Computed values

When FeHfI₆ (P-31c) is calculated with r2SCAN+rVV10 (remark: the magnetic order is undecided), the largest atomic moment is 3.53 μB and the magnetisation is 0.00 T.
We ran r2SCAN+rVV10 on FeB-type LaSi (Pnma) and found that its largest atomic moment is 0.08 μB, its magnetisation is 0.00 T, its size of the spin polarisation at Fermi level is 0.00 % and its lead of parallel spins over the best other order is -7 meV per magnetic atom.
We ran r2SCAN on DyPt₃Si₂ (Imma) (remark: 4f moments left out; the magnetic order is undecided) and found that its largest atomic moment is 0.11 μB, its magnetisation is 0.03 T and its size of the spin polarisation at Fermi level is 7 %.
When Ba₃La₃Cu₆O₁₄ (Fmm2) is calculated with r2SCAN+rVV10 (remark: the magnetic order is undecided), the largest atomic moment is 0.50 μB, the magnetisation is 0.00 T, the size of the spin polarisation at Fermi level is 0.00 % and the lead of parallel spins over the best other order is -57 meV per magnetic atom.
When Sr₁₅Cu₈PdO₂₄ (C2) is calculated with HSE06 (remark: the magnetic order is undecided), the largest atomic moment is 1.24 μB and the magnetisation is 0.03 T.
When Sr2BiRuO6 (C2/m) is calculated with r2SCAN+rVV10, the largest atomic moment is 1.59 μB, the magnetisation is 0.00 T and the lead of parallel spins over the best other order is -37 meV per magnetic atom.
When MnFeGaO₄ (Imma) is calculated with r2SCAN, the largest atomic moment is 3.87 μB, the magnetisation is 0.00 T and the lead of parallel spins over the best other order is -203 meV per magnetic atom. As measured, MnFeGaO4 (spinel, Fd-3m) has a saturation moment per atom of 0.119 μB (quenched).
When Ba₃NiO₄ (R-3c) is calculated with r2SCAN+rVV10 (remark: the magnetic order is undecided), the largest atomic moment is 1.33 μB, the magnetisation is 0.16 T and the lead of parallel spins over the best other order is 0.0 meV per magnetic atom.